With optB88-vdW//rev-vdW-DF2, we obtain for the reaction MoOCl4(g) + 2 NH3(g) → Mo(s) + N2(g) + 4 HCl(g) + H2O(g) (remark: this method missed its lab check, putting depositions too far uphill) a ΔE_rxn (electronic) of 2.70 eV, a ΔG at 200 °C with each gas at 1 bar of 0.35 eV, a ΔG at 300 °C with each gas at 1 bar of -0.05 eV and a ΔG at 400 °C with each gas at 1 bar of -0.45 eV. With r2SCAN+rVV10//rev-vdW-DF2, we obtain for the reaction Rh(EtCp)(cod)(g) + 15/2 N2H4(g) → Rh(s) + 15 HCN(g) + 18 H2(g) (cod: 1,5-cyclooctadiene) (remark: this method missed its lab check, putting depositions too far uphill) a ΔE_rxn (electronic) of 21.56 eV, a ΔG at 200 °C with each gas at 1 bar of -0.04 eV, a ΔG at 300 °C with each gas at 1 bar of -3.51 eV and a ΔG at 400 °C with each gas at 1 bar of -7.03 eV. With optB88-vdW//rev-vdW-DF2, we obtain for the reaction RuCp2(g) + 10 (CH3)2NNH2(g) → Ru(s) + 10 CH3NCH2(g) + 10 HCN(g) + 15 H2(g) (remark: this method missed its lab check, putting depositions too far uphill) a ΔE_rxn (electronic) of 15.70 eV, a ΔG at 200 °C with each gas at 1 bar of -5.74 eV, a ΔG at 300 °C with each gas at 1 bar of -9.27 eV and a ΔG at 400 °C with each gas at 1 bar of -12.85 eV.